compound, symmetry, method, computed largest spacing between adjacent energy levels near the Fermi level [eV], computed occupied-unoccupied gap [eV]
US2O9, P-1, DFT-HSE06, 4.690, 4.690